Within PET-OMat-S (machine-learned potential), orthorhombic Na₂S₃ (space group Fdd2, No. 43) is found to have a volume per atom of 27.0 Å3/atom.

Within OFR2, monoclinic Mg₄NbVAs₆ (space group Cm, No. 8) (remark: doubtful: it includes the strain energy of another functional's geometry) is found to have an enthalpy of formation of -0.34 eV per atom.